Computed values

ordered GeSe0.75S0.25 (P-1, no. 2), W at an interstitial site, an ordered alloy
functional: r²SCAN+rVV10
remark: this charge state isn't settled
W–Ge nearest-neighbour bond length for charge 0: 2.43 Å